Crystal & Case & Theory & Remark & Result \\
\hline
bare GaAs(110) & etch step NF3(g) → F (on 1 Ga) + NF2 (on 1 As) (NF3 breaking its N-F bond), 1.35 nm² cell & r2SCAN+rVV10 & not checked against measurements & initial-state adsorption energy E$_{ad}$ (negative for binding) -0.24 eV; product energy minus the sum of the isolated reactant energies -2.11 eV \\
amorphous 5:1:6 indium-gallium-zinc oxide & O atom (bonded to 2 In and 1 Zn at 1.94 to 2.24 Å), quenched, defect-free, sample ID 7 & HSE06 on r2SCAN geometries & such values missed their lab check; a learned potential made the glass & ¹⁷O NMR quadrupolar coupling parameter C_Q 3.30 MHz \\